{"compound": "LiCl", "space_group": "Immm, #71", "system": "sulfur dopant on a chlorine site (S_{Cl}), +1.6% biaxial strain in the (110) plane, 1/16 doping", "experiment": "undoped LiCl (rock salt, Fm-3m): band gap = 9.4 eV (mostly low-temperature values)", "method": "PBE0@PBE", "calculated maximum gap around the Fermi energy [eV]": 4.930, "calculated HOMO-LUMO gap [eV]": 2.388, "total magnetic moment per cell [Bohr magnetons]": 1, "largest local magnetic moment (spin contribution) [Bohr magnetons]": 0.406}
{"compound": "ordered Ga0.2Al0.8As", "space_group": "Cm, #8", "system": "sulfur dopant on an arsenic site (S_{As}) (next to 3 Al and 1 Ga), site fraction 1/15", "method": "WC", "remark": "doubtful: it includes the strain energy of another functional's geometry", "substitution energy E_sub [eV]": 0.19}
{"compound": "Na2Sr2CS", "space_group": "P-6, #174", "system": "neutral strontium vacancy (V_{Sr}), relative to the pure elements, supercell of 36 atoms", "method": "PBEsol", "remark": "doubtful", "E_f [eV]": 1.24}
{"compound": "ordered Tl3Si0.5Ge0.5F7", "space_group": "Cmmm, #65", "method": "SCAN", "remark": "doubtful: it includes the strain energy of another functional's geometry", "mixing energy relative to Tl3GeF7 and Tl3SiF7 in the P4/mbm structure [meV/atom]": 0.298}